DFT results

1. Ga1 In1 S1 Se1 (100) surface [Pmn2_1], 3.9 Å film: HSE06 electron affinity 4.20 eV
2. Ba2ZnAsSb [P21/m], Se substituting for As, 12.5% Se: r2SCAN unit-cell parameter a 7.879 Å, cell parameter along the b axis 4.631 Å, unit-cell edge length c 10.09 Å, average distance from the impurity site to its closest neighbour 2.441 Å, per-atom volume change ΔV/V_0 -0.402 %
3. Ge2 Ni1 Zr1 [P4/nmm], hafnium substitutional on zirconium (Hf_Zr), 1 in 8: r2SCAN unit-cell parameter a 3.801 Å, unit-cell edge length c 8.920 Å, mean distance between the dopant and its 12 nearest neighbours 2.885 Å, per-atom volume change ΔV/V_0 -0.298 %
4. P2 S6 Ti1 [R3], 2D form, 2 layers: HSEsol VBM depth below vacuum 7.03 eV
5. Ta5WAl2C4 [P-3m1]: r2SCAN unit-cell parameter a 3.081 Å, unit-cell edge length c 19.13 Å
6. Br4 Cl1 Cs2 Ge1 I1 [I4mm]: PBEsol electron band mass 0.28 m_0
7. Nb1 Si4 Ti1 (110) surface [F222], 4.1 Å film: PET-MAD-S 1.6 (machine-learned potential) surface energy 2.02 J/m^2
8. Ag4 Mg2 Sr1 (100) surface [I4/mmm], 10.7 Å film: r2SCAN vacuum work function 3.90 eV
9. tetragonal strontium titanium trioxide [I4/mcm], ruthenium substitutional on titanium (Ru_Ti), 1 in 8: HSE06 (remark: doubtful: it includes the strain energy of another functional's geometry) energy of substitution 6.93 eV
10. Hf3 In3 Ti2 (10-10) surface [P6_3/mcm], 14.2 Å film: HSE06 vacuum work function 4.57 eV
11. Ca1 Ga1 I3 (110) surface [C2/m], 19.4 Å film: HSE06 calculated direct gap E_g,dir 3.777 eV
12. Cd1 Pb4 S5 (001) surface [I4/m], 8.8 Å film: HSE06 mean nearest-neighbor separation 2.743 Å, slab thickness d between the centres of the outermost atoms 5.840 Å, shortest nearest-neighbor distance 2.570 Å
13. RbScHgBr6 [P312], neutral H interstitial, 27-atom cell, from the pure elements: AM05 (remark: doubtful: it includes the strain energy of another functional's geometry) ΔE_f 1.35 eV
14. Co1 Mn3 [P4/mmm]: PBEsol+DMFT largest paramagnetic-state d-shell local moment at long times 3.357 Bohr magnetons, largest instantaneous d-shell magnetic moment 3.565 Bohr magnetons
15. Bi1 Cu1 O2 (010) surface [C2/m], 5.4 Å film: AM05 (remark: doubtful: it includes the strain energy of another functional's geometry) surface energy 0.55 J/m^2
16. As1 B5 P2 Sb2 [Imm2]: optB86b-vdW direction-averaged hole mass m_h (harmonic mean) 0.244 m_0